First-principles data

Task: estimate the PBEsol result for Li₂GaMnSe₄ (P2/m) (AFM, alternating (010) planes).
Answer: net magnetic moment 0.00 μB/atom

Q: What does HSE12 give for Hf2FeIn (P4/mmm)?
A: The net magnetic moment is 0.21 μB/atom.

Q: What does HSE06 give for Fe₅CoRh₂ (I4/mmm) (biaxial ε_∥ = -0.75%, (001) plane)?
A: The net magnetic moment is 2.40 μB/atom.

Task: estimate the HSE06 result for Co₂Pd₂Ni₃ (Imm2).
Answer: net magnetic moment 1.07 μB/atom

Q: What does PBEsol give for AcRuCoO₆ (P312) (biaxial ε_∥ = -1%, (10-10) plane)?
A: The net magnetic moment is 0.21 μB/atom.

Q: What does PBEsol+U+D3(BJ) give for Ag₂CuF₄ (Cmce) (+1% (001) biaxial strain, out-of-plane dimension fixed)?
A: The net magnetic moment is 0.14 μB/atom.

Q: What does PBEsol give for GdScSi (I4/mmm)?
A: The net magnetic moment is 2.61 μB/atom.

Task: estimate the LDA result for Mn₂RhAuSb₂ (P-4m2).
Answer: net magnetic moment 1.33 μB/atom

Q: What does HSE06 give for TaMnPd₆ (P4/mmm)?
A: The net magnetic moment is 0.60 μB/atom.

Task: estimate the SCAN+rVV10 result for CoNi4Cu4In3 (P3m1) (at 3 GPa).
Answer: net magnetic moment 0.21 μB/atom

Q: What does HSEsol give for Co₄PdNi (P-6m2)?
A: The net magnetic moment is 1.50 μB/atom.

Task: estimate the r²SCAN result for C₁₀H₈Cl₂CuI₂N₂ (P-1) (+1% uniaxial deformation along [100]).
Answer: net magnetic moment 0.04 μB/atom